Simulation summary

GaLaSe<sub>2</sub> [P2<sub>1</sub>/m, #11] by r²SCAN → lowest optical phonon at the zone centre (negative if imaginary) 51.42 cm⁻¹, mean electronic relative permittivity 10.76, long-wavelength refractive index (mean over directions) 3.280
hexagonal close-packed Ru, uniaxial [1-100] strain of -1% by GFN1-xTB (tight binding) → lowest optical phonon at the zone centre (negative if imaginary) 155.6 cm⁻¹
Ru<sub>5</sub>MoSi<sub>4</sub> [P4/mmm, #123] by GGA-PBEsol → lowest optical phonon at the zone centre (negative if imaginary) 50.63 cm⁻¹
Rb2NaCaF6 [Fm-3m], at 9 GPa by r²SCAN → lowest optical phonon at the zone centre (negative if imaginary) -45.13 cm⁻¹
Cu<sub>4</sub>AuZr [F-43m, #216] by PET-MAD-S 1.6 (machine-learned potential) → lowest optical phonon at the zone centre (negative if imaginary) 100.8 cm⁻¹
delafossite CuScO<sub>2</sub> [R-3m, #166], ε<sub>biax</sub> = +1.5% in the (11-20) plane by rigid-ion Morse (force field) → lowest optical phonon at the zone centre (negative if imaginary) 37.70 cm⁻¹
Al<sub>3</sub>PAs<sub>2</sub> [P6<sub>3</sub>mc, #186], uniaxial [1-100] strain of -1% by r²SCAN → lowest optical phonon at the zone centre (negative if imaginary) 48.35 cm⁻¹, mean lattice thermal conductivity at 300 K 54.47 W/(m K), lattice thermal conductivity across the c axis at 300 K 62.23 W/(m K), lattice thermal conductivity along the c axis at 300 K 38.95 W/(m K), mean lattice thermal conductivity at 300 K with a single isotope of each element 54.47 W/(m K)
Ga2AlAs3 [P3m1] by r²SCAN → lowest optical phonon at the zone centre (negative if imaginary) 63.90 cm⁻¹, mean lattice thermal conductivity at 300 K 38.35 W/(m K), lattice thermal conductivity across the c axis at 300 K 41.77 W/(m K), mean lattice thermal conductivity at 300 K with a single isotope of each element 39.03 W/(m K)
In4NP2As [R3m], at 6 GPa by PET-MAD-S 1.6 (machine-learned potential) → lowest optical phonon at the zone centre (negative if imaginary) 30.76 cm⁻¹
LiFe2SiP [I4mm] by r²SCAN → lowest optical phonon at the zone centre (negative if imaginary) 227.1 cm⁻¹
W2NiPt [Pmmm] by GGA-PBEsol → lowest optical phonon at the zone centre (negative if imaginary) 89.16 cm⁻¹, electron-phonon coupling constant λ 0.427, electrons' mean free path at 300 K 6.897 nm
CdGeP<sub>2</sub> [P-4m2, #115] by r²SCAN → lowest optical phonon at the zone centre (negative if imaginary) 66.75 cm⁻¹, mean lattice thermal conductivity at 300 K 19.77 W/(m K), lattice thermal conductivity across the c axis at 300 K 22.29 W/(m K), lattice thermal conductivity along the c axis at 300 K 14.72 W/(m K), mean lattice thermal conductivity at 300 K with a single isotope of each element 21.47 W/(m K); vs measured: CdGeP2 (I-42d): thermal conductivity 0.11 W/(cm K), or 11 W/(m K) (polycrystal, 298.2 K, n-type, stoichiometric), thermal conductivity 11 W/(m K) (298 K)
Li<sub>2</sub>AgPS<sub>4</sub> [I-42m, #121] by HSE → lowest optical phonon at the zone centre (negative if imaginary) 53.90 cm⁻¹
Cd5S4Se [R3m], at 6 GPa by PET-OMat-S (machine-learned potential) → lowest optical phonon at the zone centre (negative if imaginary) 20.53 cm⁻¹
Sn<sub>2</sub>ZrSe<sub>4</sub>Te<sub>2</sub> [P3m1, #156] by rVV10 → lowest optical phonon at the zone centre (negative if imaginary) 15.20 cm⁻¹
CsFrAt<sub>2</sub> [P4/mmm, #123], ε<sub>biax</sub> = +1.6% in the (001) plane by GGA-PBEsol → lowest optical phonon at the zone centre (negative if imaginary) 28.81 cm⁻¹, mean electronic relative permittivity 3.902, long-wavelength refractive index (mean over directions) 1.975, birefringence (extraordinary less ordinary index) 0.001
Ga<sub>5</sub>As<sub>3</sub>Se<sub>3</sub> [Pmm2, #25] by PET-OMAD-S (machine-learned potential) → lowest optical phonon at the zone centre (negative if imaginary) 43.42 cm⁻¹, mean lattice thermal conductivity at 300 K 5.474 W/(m K), mean lattice thermal conductivity at 300 K with a single isotope of each element 5.595 W/(m K)
K<sub>2</sub>Cs<sub>2</sub>OCl<sub>2</sub> [I4/mmm, #139] by GGA-PBEsol → lowest optical phonon at the zone centre (negative if imaginary) 34.81 cm⁻¹, mean electronic relative permittivity 2.802, long-wavelength refractive index (mean over directions) 1.674
AuNO<sub>2</sub>F<sub>6</sub> [P2/m, #10], under 0.5 GPa by rVV10 → lowest optical phonon at the zone centre (negative if imaginary) 27.53 cm⁻¹
Hf<sub>4</sub>SiC<sub>2</sub>P [P-6m2, #187] by PET-OMAD-S (machine-learned potential) → lowest optical phonon at the zone centre (negative if imaginary) 76.50 cm⁻¹
L12 Fe3Pt [Pm-3m], +3% biaxial strain in the (111) plane, other dimensions held by r²SCAN → lowest optical phonon at the zone centre (negative if imaginary) 112.3 cm⁻¹
BSi<sub>2</sub>As [I-42d, #122], ε<sub>biax</sub> = +0.75% in the (001) plane by HSE → lowest optical phonon at the zone centre (negative if imaginary) 157.7 cm⁻¹
TlLiK<sub>2</sub>Cl<sub>6</sub> [Fm-3m, #225] by GGA-PBEsol → lowest optical phonon at the zone centre (negative if imaginary) -63.49 cm⁻¹, mean electronic relative permittivity 3.326, long-wavelength refractive index (mean over directions) 1.824, birefringence (extraordinary less ordinary index) 0.000
Fe2Zn3 [P-3m1] by PET-OMat-S (machine-learned potential) → lowest optical phonon at the zone centre (negative if imaginary) 50.22 cm⁻¹
Y<sub>2</sub>BaS<sub>2</sub>Se<sub>2</sub> [Cccm, #66] by GGA-PBEsol → lowest optical phonon at the zone centre (negative if imaginary) -60.17 cm⁻¹, mean electronic relative permittivity 5.696, long-wavelength refractive index (mean over directions) 2.387
CuZnGe [F-43m], on the lattice of AuZnGe by GGA-PBEsol → lowest optical phonon at the zone centre (negative if imaginary) 90.17 cm⁻¹, electron-phonon coupling constant λ 0.783, electrons' mean free path at 300 K 6.336 nm
BaGeP<sub>2</sub>S<sub>8</sub> [C2/m, #12] by r²SCAN → lowest optical phonon at the zone centre (negative if imaginary) -42.71 cm⁻¹
AgRbF<sub>6</sub> [R-3m, #166], under 1.5 GPa by GGA-PBEsol → lowest optical phonon at the zone centre (negative if imaginary) -50.77 cm⁻¹, mean electronic relative permittivity 2.876, long-wavelength refractive index (mean over directions) 1.696
ZnS [P3m1, #156], ε<sub>biax</sub> = -1% in the (11-20) plane by r²SCAN → lowest optical phonon at the zone centre (negative if imaginary) 27.64 cm⁻¹, mean electronic relative permittivity 5.428, long-wavelength refractive index (mean over directions) 2.330; vs measured: unstrained ZnS (cubic, F-43m): electronic permittivity 5.13; unstrained ZnS (β, F-43m): refractive index 2.4
Ti2CuNi3Al2 [P-4m2] by EAM (force field) → lowest optical phonon at the zone centre (negative if imaginary) 12.35 cm⁻¹
ZnLiRbS<sub>2</sub> [C2/c, #15], ε<sub>biax</sub> = +1.5% in the (100) plane by r²SCAN → lowest optical phonon at the zone centre (negative if imaginary) 39.84 cm⁻¹, mean electronic relative permittivity 4.001, long-wavelength refractive index (mean over directions) 2.000
Al<sub>2</sub>CuNi [R3m, #160] by PET-OMat-S (machine-learned potential) → lowest optical phonon at the zone centre (negative if imaginary) 104.1 cm⁻¹